1. isolated neutral Al–Ir atom pair, lowest electronic state found, relative to the separate atoms: scalar-relativistic r2SCAN (remark: not checked against measurements) two-body interaction energy at 0.6 Å separation 795.9 eV, two-body interaction energy at 0.7 Å separation 469.2 eV, two-body interaction energy at 0.8 Å separation 288.0 eV
2. SiOCH model surface of methylated a-SiO$_{2}$ (2.8 Si-CH$_{3}$/nm², 1.4 OH/nm²), reaction OH* + BuNH2 → C4H10N* + H2O (BuNH2 = butylamine), 1.45 nm² cell, gas at 10 Pa: transition-state theory on r2SCAN+rVV10 (remark: this method missed its lab check on sticking probabilities; one patch of a glass that a learned potential made; the slab may have a lower form) k$_{B}$ T² d ln k/dT for the reaction from the adsorbed state at 250 °C 1.46 eV, log10 of the prefactor of the reaction from the adsorbed state in s⁻¹ at 250 °C 12.5, log10[k(250 °C)/s⁻¹] for the adsorbed precursor state reacting -1.6, log10 of the reverse rate constant in s⁻¹ at 250 °C 4.7, lg of the reactive collision probability at the surface at 250 °C -10.4
3. 4H-silicon carbide (P6$_{3}$mc, no. 186), O on the C site ($\mathrm{O_{C}}$), in its lowest form at each charge: DD-r2SCAN (remark: not checked against measurements) relaxation volume in charge state +1 with the Fermi level at the valence band maximum 1.3 Å3, relaxation volume ΔV$_{rel}$ of the +1 charge state, Fermi energy at the conduction band edge 1.8 Å3, dE_f/dε_∥ ((001) biaxial strain, tension positive, charge state +1, E$_{F}$ = E$_{VBM}$) -113 meV/%, rate of change of the formation energy with uniaxial-stress tensile strain along [100], q = +1, Fermi energy at the valence band edge, lowest value over orientations -81 meV/%, max ∂E$_{form}$/∂ε for [100] uniaxial stress, tension positive, maximum taken over orientations, charge state q = +1, ε$_{F}$ = VBM 27 meV/%
4. m-hafnium oxide, Al on the Hf site ($\mathrm{Al_{Hf}}$), net spin 1 μB at charge 0 and 0 μB at charge -1: HISS (remark: the same atoms are lower as another defect; such values missed their lab check) emission bandwidth at 0 K for electron capture by a center of charge 0 0.57 eV
5. CH$_{3}$CHCH* → CH$_{3}$CHC* + H* on the Al-terminated θ-CuAl$_{2}$(001) surface: rev-vdW-DF2 C–H distance in the transition state, breaking bond 1.67 angstrom, TS imaginary mode frequency with a frozen slab (absolute value) 904 cm^-1, Q$_{ads}$^TS (Bader, net) -2.22 e, ΔE$_{ZPE}$‡ for the forward reaction -0.17 eV
6. orthorhombic titanium disilicide (Fddd, no. 70), $\mathrm{Co_{i}}$ diffusion, axes a < b < c: RPBE on r2SCAN geometries (remark: not checked against measurements) activation energy for migration in three dimensions 1.89 eV, solution energy at the highest saddle point, relative to bulk Co 2.55 eV
7. hexagonal Ta$_{2}$AlC (P6$_{3}$/mmc, no. 194), $\mathrm{Co_{i}}$ diffusion: DFT (r2SCAN) (remark: not checked against measurements) barrier to migration parallel to the (001) plane 0.73 eV, upper bound on the migration barrier for three-dimensional diffusion 6.44 eV, solution energy at the highest saddle point, relative to bulk Co 1.56 eV
8. amorphous WO$_{3}$ with 4.1 OH/nm² (model of the native oxide on W), reaction Ru(EtCp)2 → C14H17Ru* + H* (by C-H scission; Ru(EtCp)2 = bis(ethylcyclopentadienyl)ruthenium), 1.46 nm² cell, gas at 10 Pa: transition-state theory on HSE06-D3(BJ)//r2SCAN+rVV10 (remark: r2SCAN+rVV10 missed its lab check on sticking probabilities; a higher saddle may lie on the way; an unconfirmed saddle; an upper limit; one patch of a glass that a learned potential made; with estimated vibrations) log10[k(250 °C)/s⁻¹] for the adsorbed precursor state reacting -3.6